DFT results

Within vdW-DF2, Pb5Si10C (space group P3m1, #156) (keeping the Sn5Si10C lattice) is found to have a calculated band gap Eg of 0.00 eV. Within r²SCAN0, ZnAl4As4S (space group R3m, #160) is found to have a calculated band gap Eg of 3.07 eV. TiHfN2 (space group R-3m) was studied in r2SCAN, where its calculated band gap Eg equals 0.00 eV. Sc5PdGe4 (space group P4/mmm, #123) was studied in HSE12+SOC, where its calculated band gap Eg equals 0.00 eV. In2Al6As6BiSb (space group Cm, #8) was studied in PBE0-1/3, where its calculated band gap Eg equals 1.83 eV. Within HSE06, LaErLi2Si2 (space group P-3m1, #164) (keeping the LaErCu2Si2 lattice) is found to have a calculated band gap Eg of 0.00 eV. Within evGW0@r²SCAN, W2Mo2Se3Te5 (space group Cm, #8) (pressure: 8 GPa) is found to have a calculated band gap Eg of 0.69 eV. MgAgAs-type LuNiSb was studied in PBEsol, where its calculated band gap Eg equals 0.21 eV.